Simulation summary

When Ni4In2RhSbO12 [R3, rhombohedral] is calculated with DFT-r2SCAN (remark: the magnetic order is undecided), the max. atomic moment is 1.56 μ_B, the magnetisation μ0M is 0.33 T and the magnitude of the spin polarization at the Fermi level is 100 %.

We ran DFT-r2SCAN on ErScNi intermetallic [Pm, monoclinic] and found that its incompressibility is 73 GPa.

When Sc5Te4Se4 [R3m, rhombohedral] is calculated with r2SCAN+rVV10, the calculated band gap is 0.00 eV.

We ran DFT-r2SCAN on sodium silver oxide (NaAg2O4) [I41/a, tetragonal] and found that its density ρ is 5.37 g/cm³, its decomposition energy (negative if stable) is 195 meV atom⁻¹, its crystal binding energy relative to isolated atoms is 2.93 eV atom⁻¹ and its electronic DOS g(EF) is 0.52 per eV per atom.

When lithium bismuth sulfide (Li7BiS2) [C2/m, monoclinic] is calculated with r2SCANh, the calculated minimum direct energy gap is 2.30 eV and the density ρ is 3.14 g/cm³.

We ran DFT-r2SCAN on ZnAlPSe [Pmn21, orthorhombic] and found that its incompressibility is 77 GPa.

We ran DFT-r2SCAN on manganese titanium nitride (Mn2TiN3) [P-3m1, trigonal] and found that its density ρ is 5.79 g/cm³, its decomposition energy (negative if stable) is 52 meV atom⁻¹, its crystal binding energy relative to isolated atoms is 5.24 eV atom⁻¹ and its electronic DOS g(EF) is 0.36 per eV per atom.

We ran DFT-HSE06 on Ba2SrMg2Cu2P4 [P-3m1, trigonal] and found that its calculated band gap is 0.80 eV.